Calculated properties

- Li$_3$Ti$_4$Pd$_2$Pt$_2$In$_3$Sn in Cm: r2SCAN+rVV10 crystal density 8.61 g/cc, formation energy ΔE$_{cp}$ relative to the most competing phases 12 meV atom⁻¹, cohesive energy E$_c$ 4.45 eV per atom
- Li$_3$LuAt$_6$ in C2/m: r2SCAN+rVV10 crystal density 6.86 g/cc
- Fe3Zn in Pm-3m: r²SCAN crystal density 8.00 g/cc, formation energy ΔE$_{cp}$ relative to the most competing phases 26 meV atom⁻¹, cohesive energy E$_c$ 3.85 eV per atom, electronic density of states at the Fermi level N(E$_F$) 0.68 per eV per atom
- silver cobalt iron oxide Ag$_2$CoFeO$_4$ in R$\bar{3}$m: r2SCAN+U crystal density 7.03 g/cc, formation energy ΔE$_{cp}$ relative to the most competing phases 20 meV atom⁻¹
- cobalt beryllium boride Co$_2$Be$_6$B in P$\bar{6}$2m: r²SCAN crystal density 4.10 g/cc, formation energy ΔE$_{cp}$ relative to the most competing phases 246 meV atom⁻¹, cohesive energy E$_c$ 4.25 eV per atom, electronic density of states at the Fermi level N(E$_F$) 0.30 per eV per atom
- PtGe$_4$As$_2$ in Pnma, spin-restricted: r²SCAN crystal density 7.14 g/cc, cohesive energy E$_c$ 3.86 eV per atom, electronic density of states at the Fermi level N(E$_F$) 0.382 per eV per atom
- scandium niobium boride ScNbB$_4$ in Immm: r²SCAN crystal density 5.30 g/cc, formation energy ΔE$_{cp}$ relative to the most competing phases 16 meV atom⁻¹, cohesive energy E$_c$ 6.81 eV per atom, electronic density of states at the Fermi level N(E$_F$) 0.13 per eV per atom
- YZr$_3$Pt$_4$Sn$_3$Sb in P$\bar{4}$3m: r²SCAN crystal density 10.13 g/cc, formation energy ΔE$_{cp}$ relative to the most competing phases 21 meV atom⁻¹, cohesive energy E$_c$ 5.87 eV per atom
- W$_2$CuGa$_2$Al$_3$ intermetallic in P$\bar{4}$m2: revTPSS crystal density 9.50 g/cc, electronic density of states at the Fermi level N(E$_F$) 0.13 per eV per atom
- aluminum rhodium oxide AlRh$_2$O$_6$ in P4$_2$/mnm: r²SCAN crystal density 6.15 g/cc, cohesive energy E$_c$ 5.02 eV per atom, electronic density of states at the Fermi level N(E$_F$) 0.313 per eV per atom
- lutetium copper tantalum oxide LuCu$_6$Ta$_7$O$_{22}$ in C2: r2SCAN+U crystal density 8.34 g/cc, formation energy ΔE$_{cp}$ relative to the most competing phases 33 meV atom⁻¹
- monoclinic VO$_2$ in P2$_1$/c: r2SCAN+U crystal density 4.64 g/cc, formation energy ΔE$_{cp}$ relative to the most competing phases 9 meV atom⁻¹ [experiment: density 4.654 g/cm³]
- tantalum copper gallium carbide Ta$_{16}$CuGa$_7$C$_4$ in R3m: r²SCAN crystal density 13.97 g/cc, formation energy ΔE$_{cp}$ relative to the most competing phases 58 meV atom⁻¹, cohesive energy E$_c$ 6.92 eV per atom, electronic density of states at the Fermi level N(E$_F$) 0.22 per eV per atom
- alpha-Zn3P2 in P42/nmc: r²SCAN crystal density 4.69 g/cc, formation energy ΔE$_{cp}$ relative to the most competing phases -73 meV atom⁻¹ [experiment: density 4.55 g/cm³ (tetragonal, 286 K)]
- Pt$_3$AsTe in R$\bar{3}$m: r2SCAN+D4 crystal density 13.43 g/cc, formation energy ΔE$_{cp}$ relative to the most competing phases 59 meV atom⁻¹, electronic density of states at the Fermi level N(E$_F$) 0.32 per eV per atom
- thallium hafnium vanadium oxide TlHf$_2$V$_3$O$_{12}$ in R$\bar{3}$c: r²SCAN crystal density 4.95 g/cc, formation energy ΔE$_{cp}$ relative to the most competing phases -24 meV atom⁻¹, cohesive energy E$_c$ 6.36 eV per atom